Calculated properties

SCAN+rVV10 gives ordered Cs$_{0.5}$Na$_{0.5}$MgAs$_{0.75}$P$_{0.25}$ [I4mm, #107] a conduction-band effective mass of 0.19 mₑ.
DFT-r2SCAN predicts that KSnAs [P3m1, #156] has a conduction-band effective mass of 0.11 mₑ.
DFT-r2SCAN predicts that Ga$_{3}$Al$_{3}$Sb$_{4}$As$_{2}$ [P3m1, #156] has a conduction-band effective mass of 0.12 mₑ.
DFT-PBEsol predicts that Cs2TeS2 [Cmc21] has a conduction-band effective mass of 0.55 mₑ.
DFT-r2SCAN predicts that YSc2Al3N6 [P-3m1] has a conduction-band effective mass of 0.37 mₑ.
DFT-r2SCAN gives TlPbTeCl [R3m, #160] a conduction-band effective mass of 0.22 mₑ.
DFT (LDA) predicts that ordered CuIn$_{0.5}$Ga$_{0.5}$O$_{2}$ [Pnnm, #58] has a conduction-band effective mass of 0.49 mₑ.
DFT (LDA) predicts that In2GaAl2N5 [R3m] has a conduction-band effective mass of 0.14 mₑ.
AM05 predicts that RbNaO [R$\bar{3}$m, #166] (remark: doubtful: it relaxed to a cell whose proportions differ from the given one's by over 8%) has a conduction-band effective mass of 0.35 mₑ.
mTASK predicts that TiSi$_{5}$C$_{6}$ [P3m1, #156] has a conduction-band effective mass of 0.53 mₑ.
GAM gives ordered Sc$_{0.375}$In$_{0.375}$Ga$_{0.25}$N [P2/m, #10] a conduction-band effective mass of 0.19 mₑ.
mBJ gives Li$_{2}$CdSnTeSe$_{3}$ [Cm, #8] a conduction-band effective mass of 0.26 mₑ.
DFT-r2SCAN gives CuHg$_{2}$ScSe$_{4}$ [I$\bar{4}$, #82] a conduction-band effective mass of 0.24 mₑ.
TASK gives LiCo$_{2}$GaO$_{4}$ [I$\bar{4}$2m, #121] (remark: not the ground state) a conduction-band effective mass of 1.59 mₑ.
vdW-DF-cx gives Ca$_{2}$MgTe$_{3}$ [Cc, #9] a conduction-band effective mass of 0.28 mₑ.
r2SCAN+D3(BJ) gives ordered In$_{0.75}$Ga$_{0.25}$SeI [P1, #1] a conduction-band effective mass of 0.25 mₑ.
r2SCAN+rVV10 predicts that MgCdZnO3 [P63mc] has a conduction-band effective mass of 0.22 mₑ.
DFT-PBEsol gives Ba$_{2}$AuP [R3m, #160] a conduction-band effective mass of 0.39 mₑ.
DFT-PBEsol gives YRhTe [F-43m] a conduction-band effective mass of 0.12 mₑ.
DFT (LDA) predicts that Te2As2Se [R-3m] has a conduction-band effective mass of 0.08 mₑ.
DFT-r2SCAN gives Li2ZnGeS4 [I-42m] (remark: doubtful) a conduction-band effective mass of 0.42 mₑ.
DFT-PBEsol predicts that ordered NaAgBr$_{1.5}$I$_{0.5}$ [C2, #5] has a conduction-band effective mass of 0.31 mₑ.
DFT-PBEsol gives Ga2Y3N5 [R3m] a conduction-band effective mass of 0.17 mₑ.
PBEsol+D3(BJ) gives NaZnAsO$_{4}$ [I$\bar{4}$, #82] a conduction-band effective mass of 0.42 mₑ.